Formula, Space group, Case, Functional, Mean distance from Ti to its 16 nearest neighbours [Å], Mean distance from Ni to its 16 nearest neighbours [Å]
Co₂NiTiSi₂, P2₁/c, 2/2 SL, DFT (PBEsol), 2.791, 2.774